CaCl6PbRb2 (space group #14) by HSE06 hybrid DFT → calculated energy gap 5.41 eV
CoK4O4 (space group #137) by r²SCAN+U shifted to the HSE06 gap → E_onset (direct absorption, α = 1/μm) 3.37 eV, calculated E_onset − Eg 0.01 eV, E_onset (direct absorption, α = 10/μm) 3.42 eV, optical absorption coefficient for vertical transitions at a wavelength of 589 nm 0.00 per μm, ideal solar cell efficiency for a 0.5 μm thick absorber with direct absorption only 1.6 %
In4Y3Zn2 (space group #12) by r2SCAN meta-GGA → reflectance dip wavelength 600 nm, reflectance at the dip minimum 49 %
N2NaPa (space group #166) by r²SCAN shifted to the HSE06 gap → RI (long-wavelength limit) 2.40, high-frequency relative permittivity 5.76, refractive index at a wavelength of 589 nm 2.51, Δn(λ → ∞) 0.397, birefringence (λ = 589 nm) 0.449, Vd 16
AlNaPo2 (space group #140) by r²SCAN+rVV10 → ΔHf -0.58 eV/atom
C2OZr4 (space group #12) by r2SCAN meta-GGA (remark: metallic, and in good metals electrons carry most of the heat) → Pugh ratio (K/G) 1.63, P-wave velocity VP 6.94 km s⁻¹, sound velocity vT (shear mode) 4.03 km s⁻¹, vm 4.47 km s⁻¹, ΘD 545 K, κ_min 1.4 W/mK
Cl2Cu3O6Se2 (space group #2) by r2SCAN meta-GGA → shear modulus of elasticity 17.5 GPa, Young's modulus 45.6 GPa, Poisson's ratio 0.30, ρ_calc 4.18 g/cm^3, hydrostatic bulk modulus 28.5 GPa, elastic anisotropy index Aᵁ 4.0
Ca2NiPtO6 (space group P21/c) by r²SCAN+U → ΔHf -1.83 eV/atom